Ga2LaSr (P2_1/m, monoclinic) was studied in r2SCAN, where its permittivity at 633 nm (ε1) equals 5.2 and its permittivity at 633 nm (ε2) equals 15.

Within HSE06, VZn2O4 (P4_122, tetragonal) is found to have a calculated least direct gap of 2.80 eV.

Within r2SCAN+U, FeK3O3 (C2/m, monoclinic) is found to have an elastic constant (C11) of 91.3 GPa, an elastic constant (C12) of 20.4 GPa, an elastic constant (C13) of 46.3 GPa, an elastic constant (C22) of 62.9 GPa, an elastic constant (C23) of 25.0 GPa and an elastic constant (C33) of 63.5 GPa.

CrAlMnO4 spinel (Imma, orthorhombic) was studied in r2SCAN+U, where its net magnetic moment equals 0.29 μB per atom. Experimentally, CrAlMnO4 (spinel, Fd-3m) has a saturation moment per atom of 0.179 μB (0 K).

AlFe3Zr2 (P6_3/mmc, hexagonal) was studied in r2SCAN, where its nearest neighbours (Fe–Fe) equals 2.46 Å, its nearest neighbours (Fe–Al) equals 2.56 Å and its nearest neighbours (Zr–Fe) equals 2.96 Å.

Co4La3Ge4 (I-43m, cubic) was studied in r2SCAN, where its log moment slope with log volume equals 2.42 and its hydrostatic bulk modulus equals 95.6 GPa.

CuY5S4 (C2/m, monoclinic) was studied in r2SCAN, where its mean Bader charge (Y) equals 1.73 e, its mean Bader charge (Cu) equals -2.04 e and its mean Bader charge (S) equals -1.65 e.

Sc6PS5 (C2/m, monoclinic) was studied in r2SCAN, where its absorption of a small sphere in water (400 to 700 nm) equals 38 μm²/μm³ and its absorption of a small sphere in water (700 to 1350 nm) equals 7.7 μm²/μm³.

Within r2SCAN, ZnPt4Sr2Si3 (P-4m2, tetragonal) is found to have an interband ε2 (0.5 eV) of 87, an interband ε2 (0.75 eV) of 56, an interband ε2 (1 eV) of 34, an interband ε2 (1.25 eV) of 20, an interband ε2 (1.5 eV) of 16 and an interband ε2 (2 eV) of 12.

Within r2SCAN, Zr8Ge2C3N3 (P-3m1, trigonal) is found to have a field gradient Vzz (Ge) of -20.3 ×10²¹ V/m², a field gradient's asymmetry (Ge) of 0.00, a quadrupole coupling size (Ge) of 96.3 MHz and a highest NQR line (Ge) of 16.1 MHz.

Within r2SCAN, AlAu5Mg2 (Pbam, orthorhombic) is found to have a mean Bader basin volume (Mg) of 5.5 Å³, a mean Bader basin volume (Au) of 23.7 Å³ and a mean Bader basin volume (Al) of 6.7 Å³.

monoclinic Na4P4O12·4H2O was studied in r2SCAN, where its hole mass (along c) equals 22 m_e and its hole mass (along b) equals 23 m_e.

PdBi2F8 (C2/m, monoclinic) was studied in r2SCAN+rVV10, where its electron density of states mass equals 14 m_e, its effective density of conduction states at 300 K equals 1.3e+21 per cm³, its distance to the next conduction band of its spin equals 0.02 eV, its hole mass equals 4.5 m_e, its hole density of states mass equals 5.2 m_e and its effective density of valence states at 300 K equals 3e+20 per cm³.

Within r2SCAN+rVV10, RbTeS3 (P-1, triclinic) is found to have a mean Bader charge (Rb) of 0.83 e, a mean Bader charge (Te) of 1.24 e and a mean Bader charge (S) of -0.69 e.

Within r2SCAN+rVV10, C16H12N2O4PbS (P-1, triclinic) is found to have an energy above hull of 201 meV/atom, a cohesive energy of 5.22 eV/atom, a density of 2.47 g/cm³ and a formation energy with spin-orbit coupling of -0.250 eV/atom.

Bi17W3O33 (P1) was studied in r2SCAN+U, where its elastic constant (C44) equals 29.9 GPa, its elastic constant (C55) equals 23.1 GPa, its elastic constant (C66) equals 27.9 GPa, its elastic constant (C14) equals 4.0 GPa, its elastic constant (C15) equals -6.1 GPa and its elastic constant (C16) equals -1.2 GPa.